DFT results

[a mean-field microkinetic model on optB88-vdW//rev-vdW-DF2 (worse than guessing on published processes)] thermal ALD cycle Rh(acac)(CO)2 / purge / CH3OH / purge for Rh on Rh(111), doses: 10 Pa for 2 s then 100 Pa for 10 s, with 5 s purges, acac: acetylacetonate (remark: this model missed its lab check; the model has no sink for the precursor's carbon, so any that stays limits growth; saturation is unsure, as dense layers rebuild the surface; unlimited, CVD-like growth from an endless supply of gas, with solid C favoured): net Rh GPC at 200 °C = 0.33 atoms/nm², net Rh GPC at 300 °C = 22 atoms/nm², net Rh GPC at 400 °C = 510 atoms/nm²